DFT results

| crystal | system | method | remark | TS bond distance of the cleaving C–C bond [Å] | absolute value of the transition-state imaginary frequency, frozen slab [cm⁻¹] | ZPE correction to the forward barrier [eV] |
|---|---|---|---|---|---|---|
| decomposition of CH₃C(C)NCCHN* to CH₃C(C)NC* + HCN* on the (110) face of CoAl terminated by both aluminum and cobalt and carrying 14.3 Al adatoms per square nanometer | slab area 0.91 × 10⁻¹⁴ cm² per cell | rev-vdW-DF2 | the barrier may be too high, as the path starts above the reactants' lowest state; the surface itself rearranges; the barrier may be too low, as DFT didn't follow the whole path | 2.27 | 118 | -0.10 |